Computed values

Compound	Space group	Case	Functional	Remark	Result
In<sub>3</sub>AsS<sub>3</sub>	Cm	at 300 K	r2SCAN+rVV10	-	intragrain lattice thermal conductivity along a for a grain size of 100 nm 1.5 W/mK; intragranular κ<sub>lat</sub> along the b axis (grain size 100 nm) 2.7 W/mK; single-grain lattice thermal conductivity κ<sub>l</sub> (c axis, 100 nm grain) 1.1 W/mK
SrMgBiF	P4/nmm	at 600 K	r2SCAN+rVV10	-	median heat-carrier MFP 6.9 nm; thermal-conductivity-weighted median phonon group velocity 1.8 km s⁻¹; median relaxation time τ of the heat carriers 4.9 ps
211 MAX phase vanadium aluminium carbide	-	-	r2SCAN	-	EPC constant λ 0.35; Σλ_ν/λ for the three lowest phonon branches (ν = 1–3) 18 %; superconducting transition temperature 0.20 K; anisotropic T<sub>c</sub> 0.21 K; Tc (McMillan) 0.23 K; Allen–Dynes T<sub>c</sub> 0.24 K
L21 Ni<sub>2</sub>TaAl	-	-	r2SCAN	-	Drude plasma frequency 4.2 eV; Fermi-surface rms of the electron group velocity 0.42 ×10⁶ m/s; density of states at the Fermi level for both spins 0.50 per eV per atom; EPC constant λ 0.86; transport EPC parameter 0.97; phonon energy at which the cumulative transport electron-phonon coupling reaches half its total 7.7 meV
Ba<sub>6</sub>Te<sub>2</sub>Se<sub>3</sub>S	C2/m	-	r2SCAN + SOC	-	undoped electrical conductivity over relaxation time along the best-conducting direction at 900 K 8.1e-05 ×10¹⁸ per Ω m s; undoped electrical conductivity over relaxation time along the second principal axis at 900 K 7.2e-05 ×10¹⁸ per Ω m s; smallest principal value of intrinsic σ/τ at 900 K 6e-05 ×10¹⁸ per Ω m s
RbLiHfS<sub>3</sub>	Cmcm	at 600 K	r2SCAN	-	100 × F<sub>cubic</sub>/F<sub>harmonic</sub> at classical thermal displacements 29; 100 × τ<sub>4ph</sub>⁻¹/τ<sub>total</sub>⁻¹ for heat-carrying modes 18; Wigner coherence term as a percentage of total κ<sub>L</sub> 16
La<sub>2</sub>OS<sub>2</sub>	P2<sub>1</sub>/c	-	r2SCAN	-	static k value 19.1
Be3Mn4Si3O12Se	P-43n	-	r2SCAN+U and HSE06	signs depend on the cell's orientation	piezoelectric matrix element e<sub>14</sub> (stress-charge form) 0.19 C/m²